{"compound": "AgCu2Cl4", "space_group": "P-42m, tetragonal", "method": "PET-MAD-S 1.6 (machine-learned potential)", "formation energy [eV/atom]": -0.6}
{"compound": "Na2TiF6", "space_group": "P-31m", "method": "MS-B86bl", "formation energy [eV/atom]": -3.1}
{"compound": "TaMoSi2C4", "space_group": "P3m1, trigonal", "method": "PET-OMat-S (machine-learned potential)", "formation energy [eV/atom]": 0.1}
{"compound": "Cd2Pb4I11Br", "space_group": "Pm, monoclinic", "method": "rVV10", "formation energy [eV/atom]": -1.0}
{"compound": "Ni2In", "space_group": "P-3m1, trigonal", "method": "DFT (LDA)", "remark": "doubtful: it includes the strain energy of another functional's geometry", "formation energy [eV/atom]": 0.0}
{"compound": "RaPtCl6", "space_group": "R-3m", "method": "DFT-HSE06", "formation energy [eV/atom]": -1.3}
{"compound": "Na3ClI2", "space_group": "Imm2, orthorhombic", "method": "DFT-r2SCAN", "formation energy [eV/atom]": -1.7}
{"compound": "Sc2Se", "space_group": "P-3m1, trigonal", "method": "DFT-HSE06", "remark": "doubtful: it includes the strain energy of another functional's geometry", "formation energy [eV/atom]": -1.1}
{"compound": "V2TiReS8", "space_group": "Pmm2, orthorhombic", "method": "optB86b-vdW", "remark": "doubtful: it includes the strain energy of another functional's geometry", "formation energy [eV/atom]": -1.1}
{"compound": "CsMg2Zn2Bi3", "space_group": "R-3m, rhombohedral", "method": "PET-MAD-S 1.6 (machine-learned potential)", "formation energy [eV/atom]": -0.3}
{"compound": "Ba7Bi3N2", "space_group": "I4/mmm, tetragonal", "method": "SevenNet-l3i5 (machine-learned potential)", "formation energy [eV/atom]": -0.8}
{"compound": "CsNaMgCdBi2", "space_group": "Pmm2, orthorhombic", "method": "MACE-MPA-0 (machine-learned potential)", "formation energy [eV/atom]": -0.4}
{"compound": "Te2BiAsCl2", "space_group": "Cm, monoclinic", "method": "OFR2", "remark": "doubtful: it includes the strain energy of another functional's geometry", "formation energy [eV/atom]": -0.5}
{"compound": "MnFePtNi", "space_group": "Imm2", "method": "DFT-PBEsol", "formation energy [eV/atom]": -0.1}
{"compound": "C3H5AuIN", "space_group": "P21/m", "method": "SevenNet-l3i5+D3(BJ) (machine-learned potential)", "remark": "doubtful: it relaxed to a cell whose proportions differ from the given one's by over 8%", "formation energy [eV/atom]": -0.1}
{"compound": "Pt2Cu3", "space_group": "I4/mmm, tetragonal", "method": "PET-MAD-S 1.6 (machine-learned potential)", "formation energy [eV/atom]": -0.1}
{"compound": "Ag2ZnCl4", "space_group": "Aem2, orthorhombic", "method": "PET-MAD-S 1.6 (machine-learned potential)", "formation energy [eV/atom]": -0.9}
{"compound": "NbRh3", "space_group": "P63/mmc, hexagonal", "method": "DFT-PBEsol", "formation energy [eV/atom]": -0.5}
{"compound": "Ru6CoAg", "space_group": "Pm-3, cubic", "method": "DFT-PBEsol", "formation energy [eV/atom]": 0.6}
{"compound": "SrMgAg2In2", "space_group": "P-3m1, trigonal", "method": "BLYP", "remark": "doubtful: it includes the strain energy of another functional's geometry", "formation energy [eV/atom]": -0.3}
{"compound": "PdIn4", "space_group": "I41/a, tetragonal", "method": "PET-OMat-S (machine-learned potential)", "formation energy [eV/atom]": -0.2}
{"compound": "Be3ZnSTe3", "space_group": "R3m, rhombohedral", "method": "PET-OMat-S (machine-learned potential)", "formation energy [eV/atom]": -0.5}
{"compound": "HgSe", "space_group": "P63/mmc", "method": "DFT-HSE06", "remark": "doubtful: it includes the strain energy of another functional's geometry", "formation energy [eV/atom]": -0.2, "lab value": "HgSe (α, F-43m): formation enthalpy -57 kJ/mol, or -0.295 eV/atom (298.15 K, evaluated from vapour pressure, emf and solubility data)"}
{"compound": "Au2Ag3", "space_group": "R-3m, rhombohedral", "method": "DFT-PBEsol", "formation energy [eV/atom]": 0.0}